Compound & Symmetry & System & Functional & Result \\
\hline
GdY2Ag3In3 & Amm2 & +1% biaxial strain in the (001) plane & DFT-PBEsol & volume 22.9 A^3/atom \\
La2AlSi & Amm2, #38 & (010) biaxial strain, ε∥ = -4.5%, ε⊥ = 0 & DFT-r2SCAN & density of states N(E) averaged over approximately EF ± 0.2 eV 0.610 states/eV per atom; energy relative to the unstrained structure 50.15 meV per atom; average in-plane stress (σxx + σyy)/2 (tensile > 0) -7.091 GPa \\
In5GaAl2N2P6 & Cm, #8 & - & DFT-r2SCAN & lattice constant a 25.63 angstrom; b 3.894 angstrom; length of lattice vector c 6.764 angstrom; ρ 4.503 g cm⁻³; mean nearest-neighbor separation 2.292 angstrom; ∠(a, c) of the conventional cell 95.11 ° \\
Y2Ni3MnGe4 & P-4m2 & -0.8% biaxial strain in the (001) plane & MACE-MPA-0 (machine-learned potential) & energy relative to the unstrained structure 0.797 meV per atom; average in-plane stress (σxx + σyy)/2 (tensile > 0) -0.975 GPa \\